Calculated properties

Calculations on a (100) film of Ti2Pt2In (about 7 Å thick (on the ordered crystal's own axes), with Pd for the outermost Pt) with PBEsol yield an average nearest-neighbor distance of 2.619 angstrom, a vertical height h between the lowest and highest atoms of 5.611 angstrom and a distance from a substituent to the closest unsubstituted atom of the slab of 2.681 angstrom.
Calculations on the (100) surface of GeS2 in Fdd2 (9.2 Å film) with r2SCAN yield an average nearest-neighbor distance of 2.172 angstrom, a distance between the top and bottom atomic planes of the slab of 8.741 angstrom and a shortest interatomic distance d_min of 2.063 angstrom.
With r2SCAN+D3(BJ), we obtain for a nanosheet of AgSeO3 in P21/m, No. 11 (thickness 1 layer) an average nearest-neighbor distance of 1.795 angstrom, a vertical height h between the lowest and highest atoms of 4.844 angstrom, an a of 3.509 angstrom and a unit-cell parameter b of 5.398 angstrom.
Calculations on a (11-20)-oriented surface of YGaN2 in P3m1, No. 156 (thickness t = 3.5 Å) with HSE06 yield an average nearest-neighbor distance of 1.923 angstrom, a distance between the top and bottom atomic planes of the slab of 1.996 angstrom and a shortest interatomic distance d_min of 1.853 angstrom.
With r2SCAN, we obtain for a (10-11)-oriented surface of Ag3Al4 in R-3m, No. 166 (thickness t = 7.6 Å) an average nearest-neighbor distance of 2.641 angstrom, a distance between the top and bottom atomic planes of the slab of 6.662 angstrom and a shortest interatomic distance d_min of 2.609 angstrom.
With r2SCAN, we obtain for a (0 1 0)-oriented surface of ordered HgSe0.2Te0.8 in Cm, No. 8 (thickness t = 6.8 Å) an average nearest-neighbor distance of 2.745 angstrom, a distance between the top and bottom atomic planes of the slab of 5.051 angstrom and a shortest interatomic distance d_min of 2.619 angstrom.
Calculations on a nanosheet of Sn2InSbTe5 in P21, No. 4 (2 layers thick) with r2SCAN+rVV10 yield an average nearest-neighbor distance of 2.845 angstrom, a vertical height h between the lowest and highest atoms of 23.35 angstrom and an average layer-to-layer distance of 9.798 angstrom.
Calculations on a (1 1 0)-oriented surface of ordered PbS0.5Se0.5 in I41/amd, No. 141 (thickness t = 8.5 Å) with r2SCAN yield an average nearest-neighbor distance of 2.765 angstrom, a distance between the top and bottom atomic planes of the slab of 6.513 angstrom and a shortest interatomic distance d_min of 2.731 angstrom.